crystal & case & theory & remark & result \\
\hline
gas-phase reaction MoOF → MoO + F & - & ωB97M-V//PBE0-D3(BJ) & - & heat of reaction, ΔH, at 298 K 588.5 kJ/mol \\
the gas-phase reaction SiI3OCH(CH3)2 → SiI2OCH(CH3)2 + I & - & rev-vdW-DF2//PBE0-D3(BJ) & not checked against measurements & heat of reaction, ΔH, at 298 K 271.5 kJ/mol \\
ligand-exchange channel of the gas-phase TaCl$_5$ + SiH$_3$N(CH$_3$)$_2$ reaction leading to Ta(N(CH$_3$)$_2$)Cl$_4$ + SiH$_3$Cl & - & PW6B95-D3(BJ)//ωB97X-D3(BJ) & not checked against measurements & reaction enthalpy ΔH$_r$ (298 K) -35.2 kJ/mol \\
exchange reaction RuOF$_4$(g) + BH$_3$(g) → RuH(O)F$_3$(g) + BH$_2$F(g) & - & PW6B95-D3(BJ)//ωB97X-D3(BJ) & not checked against measurements; a species has a lower, rearranged form & reaction enthalpy ΔH$_r$ (298 K) -188.1 kJ/mol \\
gas-phase reaction As(NMe2)3 + NH3 → As(NH2)(NMe2)2 + HNMe2 & - & PBE0-D3(BJ) & not checked against measurements & ΔrH(298 K) 8.2 kJ/mol; reaction entropy at 298 K and 1 bar 26 J/(mol K) \\
gas-phase reaction SnEt4 → SnHEt3 + C2H4 & - & r2SCAN-D4//PBE0-D3(BJ) & not checked against measurements & ΔrH(298 K) 110.5 kJ/mol \\
gas-phase reaction SiF4 + H2S → SiF3(SH) + HF & - & ωB97M-V//PBE0-D3(BJ) & not checked against measurements & ΔrH(298 K) 89.1 kJ/mol; reaction Gibbs free energy at 298 K and 1 bar 85 kJ/mol; reaction Gibbs free energy at 500 K and 1 bar 81 kJ/mol; reaction Gibbs free energy at 700 K and 1 bar 77 kJ/mol \\
the gas-phase reaction ReO3(OiPr) → ReO3(OH) + propene & - & r2SCAN-D4//PBE0-D3(BJ) & not checked against measurements & ΔrH(298 K) 88.6 kJ/mol \\
the gas-phase reaction Hf(N(CH3)2)3Cp + C6H5OH → Hf(OC6H5)(N(CH3)2)3 + CpH & second reactant: a molecular model of a phenolic hydroxyl; surface modeled: an oxidised carbon mask, or a resist & PW6B95-D3(BJ)//ωB97X-D3(BJ) & not checked against measurements & reaction enthalpy ΔH$_r$ (298 K) 9.6 kJ/mol \\
gas-phase addition pathway from MoO$_2$Cl$_2$ + N$_2$H$_4$ to MoO(NH$_2$NH)(OH)Cl$_2$ & - & PBE0-D3(BJ)//ωB97X-D3(BJ) & not checked against measurements & reaction enthalpy ΔH$_r$ (298 K) -37.4 kJ/mol \\
gas-phase reaction Ru(cyclo[CHCHCHCHN])(EtCp) + Si(OH)4 → Ru(cyclo[CHCHCHCHN])(OSi(OH)3) + EtCpH & second reactant: a molecular model of a silanol, in a model with no Si-H; surface modeled: silica; EtCpH: 1-ethylcyclopentadiene & r2SCAN-D4//ωB97X-D3(BJ) & not checked against measurements; the new group bends back onto the metal, which a surface may not allow & reaction enthalpy ΔH$_r$ (298 K) 222.2 kJ/mol \\
the gas-phase reaction Sr(dmap)2 + H2O → Sr(OH)(dmap) + Hdmap & dmap: 1-dimethylamino-2-propoxo & r2SCAN-D4//PBE0-D3(BJ) & not checked against measurements & ΔrH(298 K) 44.8 kJ/mol \\
gas-phase reaction Al(nPr)3 → AlH(nPr)2 + propene & - & r2SCAN-D4//PBE0-D3(BJ) & not checked against measurements & ΔrH(298 K) 116.4 kJ/mol \\
gas-phase reaction ZrI4 + H2S → ZrI3(SH) + HI & - & ωB97M(2)//PBE0-D3(BJ) & not checked against measurements & ΔrH(298 K) 58.4 kJ/mol \\
gas-phase reaction SiI3OH → SiI2O + HI & - & optB88-vdW//PBE0-D3(BJ) & not checked against measurements & heat of reaction, ΔH, at 298 K 211.2 kJ/mol \\
protonolysis reaction GeH$_4$(g) + CH$_3$OH(g) → GeH$_3$OCH$_3$(g) + H$_2$(g) & - & PW6B95-D3(BJ)//ωB97X-D3(BJ) & - & reaction enthalpy ΔH$_r$ (298 K) -12.1 kJ/mol \\
gas-phase abstraction Ti(N(CH3)2)3Cp + H → Ti(CH3NCH2)(N(CH3)2)2Cp + H2 & - & r2SCAN-D4//ωB97X-D3(BJ) & the same calculation in ωB97M-V missed its lab check on transition metals' reaction enthalpies & reaction enthalpy ΔH$_r$ (298 K) -75.2 kJ/mol \\
gas-phase reaction WO2I2 + NH3 → WO2I(NH2) + HI & - & CCSD(T)//PBE0-D3(BJ) & not checked against measurements & ΔrH(298 K) 36.4 kJ/mol \\
the gas-phase reaction Te(tBu)2 + NH3 → Te(tBu)(NH2) + isobutane & - & ωB97M-V//PBE0-D3(BJ) & not checked against measurements & ΔrH(298 K) 9.9 kJ/mol; reaction Gibbs free energy at 298 K and 1 bar 2 kJ/mol; reaction Gibbs free energy at 500 K and 1 bar -4 kJ/mol; reaction Gibbs free energy at 700 K and 1 bar -10 kJ/mol \\
protonolysis reaction ScCl$_3$(g) + N$_2$H$_4$(g) → Sc(NH$_2$NH)Cl$_2$(g) + HCl(g) & - & PBE0-D3(BJ)//ωB97X-D3(BJ) & the same calculation in ωB97M-V missed its lab check on transition metals' reaction enthalpies & reaction enthalpy ΔH$_r$ (298 K) 23.1 kJ/mol \\
gas-phase reaction PCl3 + NH3 → PCl2(NH2) + HCl & - & ωB97M-V//PBE0-D3(BJ) & not checked against measurements & ΔrH(298 K) -4.1 kJ/mol; reaction Gibbs free energy at 298 K and 1 bar -7 kJ/mol; reaction Gibbs free energy at 500 K and 1 bar -9 kJ/mol; reaction Gibbs free energy at 700 K and 1 bar -11 kJ/mol \\
gas-phase protolysis Pt(CH3)3Cp + CH3OH → Pt(CH3O)(CH3)2Cp + CH4 & - & ωB97M-V//ωB97X-D3(BJ) & this method missed its lab check on transition metals' reaction enthalpies & reaction enthalpy ΔH$_r$ (298 K) 25.4 kJ/mol; Gibbs free energy of reaction at 100 °C and 1 bar 41.4 kJ/mol; Gibbs free energy of reaction at 200 °C and 1 bar 45.5 kJ/mol; Gibbs free energy of reaction at 300 °C and 1 bar 49.5 kJ/mol; Gibbs free energy of reaction at 400 °C and 1 bar 53.6 kJ/mol \\
gas-phase addition pathway from RuO$_4$ + SiH$_4$ to RuO$_2$(SiH$_3$O)(OH) & - & r2SCAN-D4//ωB97X-D3(BJ) & not checked against measurements & reaction enthalpy ΔH$_r$ (298 K) -232.7 kJ/mol \\
the gas-phase reaction Ti(NMe2)3(StBu) → Ti(NMe2)3(SH) + Me2C=CH2 & - & CCSD(T)//PBE0-D3(BJ) & not checked against measurements & ΔrH(298 K) 67.1 kJ/mol \\
gas-phase reaction InMe2(NHMe) → InHMe2 + HN=CH2 & - & ωB97M-V//PBE0-D3(BJ) & not checked against measurements & ΔrH(298 K) 121.7 kJ/mol; reaction Gibbs free energy at 298 K and 1 bar 76 kJ/mol; reaction Gibbs free energy at 500 K and 1 bar 44 kJ/mol; reaction Gibbs free energy at 700 K and 1 bar 13 kJ/mol \\
exchange reaction WO$_2$Cl$_2$(g) + AlI$_3$(g) → WO$_2$ClI(g) + AlClI$_2$(g) & - & PBE0-D3(BJ)//ωB97X-D3(BJ) & not checked against measurements & reaction enthalpy ΔH$_r$ (298 K) -3.7 kJ/mol \\
the gas-phase protolysis MoO2F2 + HCOOH → MoO2(HCOO)F + HF & - & ωB97M-V//ωB97X-D3(BJ) & this method missed its lab check on transition metals' reaction enthalpies & reaction enthalpy ΔH$_r$ (298 K) 16.0 kJ/mol; Gibbs free energy of reaction at 100 °C and 1 bar 26.4 kJ/mol; Gibbs free energy of reaction at 200 °C and 1 bar 29.2 kJ/mol; Gibbs free energy of reaction at 300 °C and 1 bar 31.9 kJ/mol; Gibbs free energy of reaction at 400 °C and 1 bar 34.5 kJ/mol \\
the gas-phase reaction SeI2 + H2O → SeI(OH) + HI & - & PBE0-D3(BJ) & not checked against measurements & ΔrH(298 K) 101.3 kJ/mol; reaction entropy at 298 K and 1 bar 5 J/(mol K) \\
the gas-phase oxidative addition Pt(PF3)3 + HCl → PtHCl(PF3)3 & - & ωB97M-V//ωB97X-D3(BJ) & this method missed its lab check on transition metals' reaction enthalpies; the path may end in a higher isomer of the product & reaction enthalpy ΔH$_r$ (298 K) -22.3 kJ/mol; Gibbs free energy of reaction at 100 °C and 1 bar 34.6 kJ/mol; Gibbs free energy of reaction at 200 °C and 1 bar 50.5 kJ/mol; Gibbs free energy of reaction at 300 °C and 1 bar 66.4 kJ/mol; Gibbs free energy of reaction at 400 °C and 1 bar 82.3 kJ/mol \\
gas-phase protolysis CoCp(CO)2 + HI → CoI(CO)2 + CpH & - & CCSD(T)//ωB97X-D3(BJ) & the same calculation in ωB97M-V missed its lab check on transition metals' reaction enthalpies & reaction enthalpy ΔH$_r$ (298 K) 94.4 kJ/mol \\
gas-phase reaction SiBr(CH3)3 → Si(CH3)3 + Br & - & r2SCAN-D4//PBE0-D3(BJ) & not checked against measurements & heat of reaction, ΔH, at 298 K 410.6 kJ/mol \\
gas-phase reaction SiF3(NHEt) → SiHF3 + HN=CHMe & - & r2SCAN-D4//PBE0-D3(BJ) & not checked against measurements & ΔrH(298 K) 168.0 kJ/mol \\